C1 N2 Nb2 V1 (P-6m2) by DFT (PBEsol) (remark: without LO-TO splitting) → highest zone-center phonon 695 cm-1
As1 B3 N2 (I-4m2) by PET-OMAD-S (machine-learned potential) (remark: without LO-TO splitting) → highest zone-center phonon 931 cm-1
Al2 Co1 Cu1 (Fm-3m) by DFT (r2SCAN) (remark: without LO-TO splitting) → highest zone-center phonon 337 cm-1
C3 V2 Zr1 (I4/mmm) by DFT (r2SCAN) (remark: without LO-TO splitting) → highest zone-center phonon 720 cm-1